{"compound": "In5Sb4Bi", "space_group": "Cm, monoclinic", "method": "r²SCAN+rVV10", "remark": "doubtful: it includes the strain energy of another functional's geometry", "ΔH_f [eV/atom]": -0.16}
{"compound": "TlCu2Br3", "space_group": "Cmcm", "method": "DFT-PBE", "remark": "doubtful", "conduction-band effective mass [m0]": 0.30}